Relaxed structures from a DFT study of the reaction O-Sb(NMe2)2* + H2O + H2O → O-Sb(NMe2)(OH)* + HNMe2 + H2O (co-reactant's ligand exchange; following O-H* + Sb(NMe2)3 → O-Sb(NMe2)2* + HNMe2; the grafted Sb is bonded to one O of the surface) on α-cristobalite SiO2(101) with 4.9 single silanols per nm²

They can include metastable forms and reference structures, such as a clean host or a free molecule. Learned potentials proposed many of the starting structures, and made any amorphous part.

A slab (C2H22NO65SbSi32), relaxed in r2SCAN+rVV10 with the first 40 atoms held:
123
Lattice="12.8567 0 0 -2.0524 12.6918 0 0 0 27.5" pbc="T T F"
H 7.08 2.814 6
H 3.353 5.987 6
H -0.375 9.16 6
H 8.755 12.333 6
H 1.73 0.184 6.474
H 10.859 3.357 6.474
H 7.132 6.53 6.474
H 3.405 9.703 6.474
O 5.86 1.102 7.332
O 2.133 4.275 7.332
O 11.262 7.448 7.332
O 7.535 10.621 7.332
Si 6.589 2.542 7.355
Si 2.862 5.715 7.355
Si -0.866 8.888 7.355
Si 8.264 12.061 7.355
Si 2.254 0.294 7.843
O 9.266 0.518 7.774
Si 11.383 3.467 7.843
O 5.539 3.691 7.774
Si 7.656 6.64 7.843
O 1.812 6.864 7.774
Si 3.929 9.813 7.843
O 10.942 10.037 7.774
O 0 2.816 7.898
O 9.129 5.989 7.898
O 5.402 9.162 7.898
O 1.675 12.335 7.898
Si 5.232 0.017 8.345
O 2.383 1.84 8.29
Si 1.505 3.19 8.345
O 11.512 5.013 8.29
Si 10.634 6.363 8.345
O 7.785 8.186 8.29
Si 6.907 9.536 8.345
O 4.058 11.358 8.29
O 7.806 2.577 8.414
O 4.078 5.75 8.414
O 0.351 8.923 8.414
O 9.48 12.096 8.414
Si 10.775 11.238 8.849
Si 9.109 1.721 8.85
O 10.408 2.679 8.863
Si 5.378 4.891 8.855
O 6.679 5.848 8.863
Si 1.65 8.065 8.855
O 2.953 9.02 8.864
O -0.774 12.187 8.866
O 5.236 0.64 9.837
O 1.533 3.841 9.817
O 10.667 7.009 9.821
O 6.929 10.17 9.829
O 10.517 10.666 10.335
O 8.948 1.145 10.352
O 5.196 4.314 10.354
O 1.465 7.493 10.356
O 0.137 2.129 11.229
O 9.205 5.337 11.215
Si 4.594 0.403 11.301
Si 0.882 3.569 11.261
Si 9.995 6.75 11.257
O 5.479 8.511 11.255
Si 6.274 9.921 11.276
O 1.773 11.67 11.291
O -0.169 4.751 11.6
O 8.975 7.952 11.599
O 5.268 11.133 11.629
O 3.586 1.609 11.665
Si 11.06 10.833 11.85
Si 9.442 1.368 11.879
Si 5.676 4.519 11.889
Si 1.935 7.682 11.896
O -0.332 10.176 11.954
O 10.912 0.76 12.144
O 7.153 3.913 12.13
O 3.413 7.082 12.136
O 9.546 2.934 12.253
O 5.795 6.087 12.261
O 2.036 9.239 12.312
O -1.645 12.389 12.262
O 5.786 0.435 12.403
Si 12.471 1.1 12.374
O 2.043 3.62 12.378
Si 8.697 4.302 12.361
O 11.152 6.753 12.389
Si 4.957 7.46 12.383
O 7.438 9.939 12.402
Si 1.173 10.607 12.364
Si -0.387 5.881 12.741
Si 5.066 12.285 12.746
O 8.387 0.589 12.824
Si 3.349 2.754 12.797
O 4.639 3.736 12.848
O 0.889 6.87 12.83
Si 8.757 9.068 12.752
O 10.034 10.057 12.837
O -0.133 1.786 13.832
O 8.927 4.998 13.82
O 1.216 11.276 13.817
O 5.179 8.132 13.853
H 0.79 1.804 14.132
O 2.952 2.124 14.226
H 9.834 4.953 14.154
O -0.743 5.166 14.162
H 6.084 8.082 14.191
O 8.415 8.34 14.169
O 4.794 11.62 14.214
H -0.356 4.299 14.327
H 8.76 7.449 14.297
H 5.201 10.766 14.39
H 3.544 1.488 14.702
H -0.658 12.376 14.886
H 5.422 0.473 15.271
O 4.502 0.381 15.551
Sb 1.996 11.125 15.605
C -0.807 12.223 15.954
H -1.795 11.769 16.092
H 1.242 0.509 16.456
N 0.221 11.346 16.475
C 0.073 11.026 17.879
H -0.88 10.515 18.055
H 0.873 10.359 18.211
H 0.096 11.922 18.516

A slab (C2H22NO65SbSi32), relaxed in r2SCAN+rVV10 with the first 40 atoms held:
123
Lattice="12.8567 0 0 -2.0524 12.6918 0 0 0 27.5" pbc="T T F"
H 7.08 2.814 6
H 3.353 5.987 6
H -0.375 9.16 6
H 8.755 12.333 6
H 1.73 0.184 6.474
H 10.859 3.357 6.474
H 7.132 6.53 6.474
H 3.405 9.703 6.474
O 5.86 1.102 7.332
O 2.133 4.275 7.332
O 11.262 7.448 7.332
O 7.535 10.621 7.332
Si 6.589 2.542 7.355
Si 2.862 5.715 7.355
Si -0.866 8.888 7.355
Si 8.264 12.061 7.355
Si 2.254 0.294 7.843
O 9.266 0.518 7.774
Si 11.383 3.467 7.843
O 5.539 3.691 7.774
Si 7.656 6.64 7.843
O 1.812 6.864 7.774
Si 3.929 9.813 7.843
O 10.942 10.037 7.774
O 0 2.816 7.898
O 9.129 5.989 7.898
O 5.402 9.162 7.898
O 1.675 12.335 7.898
Si 5.232 0.017 8.345
O 2.383 1.84 8.29
Si 1.505 3.19 8.345
O 11.512 5.013 8.29
Si 10.634 6.363 8.345
O 7.785 8.186 8.29
Si 6.907 9.536 8.345
O 4.058 11.358 8.29
O 7.806 2.577 8.414
O 4.078 5.75 8.414
O 0.351 8.923 8.414
O 9.48 12.096 8.414
Si 10.775 11.237 8.85
Si 9.109 1.72 8.853
O 10.407 2.678 8.863
Si 5.377 4.892 8.857
O 6.68 5.847 8.864
Si 1.65 8.066 8.855
O 2.955 9.019 8.864
O -0.774 12.187 8.866
O 5.242 0.638 9.838
O 1.526 3.842 9.815
O 10.665 7.005 9.823
O 6.942 10.171 9.824
O 10.522 10.66 10.335
O 8.944 1.152 10.357
O 5.186 4.33 10.362
O 1.459 7.514 10.364
O 0.111 2.144 11.233
O 9.197 5.335 11.218
O 5.472 8.506 11.23
Si 4.585 0.399 11.295
Si 0.87 3.576 11.258
Si 9.986 6.749 11.257
Si 6.265 9.919 11.258
O 1.744 11.676 11.266
O 3.586 1.615 11.648
O -0.171 4.769 11.593
O 8.963 7.952 11.59
O 5.253 11.133 11.582
Si 9.416 1.368 11.893
Si 5.652 4.529 11.902
Si 1.916 7.71 11.906
Si 11.04 10.841 11.857
O -0.35 10.19 11.996
O 7.132 3.932 12.143
O 10.889 0.775 12.168
O 3.394 7.113 12.153
O 9.511 2.934 12.277
O 5.762 6.096 12.29
O 2.014 9.264 12.339
O -1.672 12.4 12.25
O 5.761 0.4 12.413
Si 12.452 1.111 12.383
O 2.038 3.627 12.367
Si 8.678 4.311 12.369
O 11.137 6.756 12.394
Si 4.943 7.482 12.378
O 7.416 9.933 12.396
Si 1.156 10.64 12.372
Si -0.396 5.889 12.74
Si 8.737 9.066 12.745
Si 5.05 12.251 12.735
O 8.354 0.578 12.823
Si 3.333 2.745 12.79
O 0.87 6.893 12.837
O 10.008 10.06 12.835
O 4.62 3.735 12.858
O -0.128 1.794 13.836
O 8.908 5.021 13.824
O 5.174 8.198 13.831
O 1.234 11.354 13.809
H 0.801 1.791 14.122
O 2.916 2.102 14.202
H 9.814 4.973 14.159
O -0.737 5.163 14.16
H 6.081 8.155 14.166
O 8.395 8.322 14.156
H 5.033 10.565 14.203
O 4.83 11.509 14.172
H -0.375 4.279 14.297
H 8.703 7.413 14.254
H 3.407 1.373 14.701
H 6.079 0.656 15.552
Sb 2.037 11.107 15.58
N 4.015 0.443 15.966
H 5.257 2.13 16.081
C 5.326 1.049 16.234
H 0.06 9.914 16.511
O 0.316 10.841 16.484
H 2.048 0.482 16.73
H 2.985 1.972 16.942
C 3.033 0.88 16.966
H 5.665 0.876 17.264
H 3.301 0.568 17.982
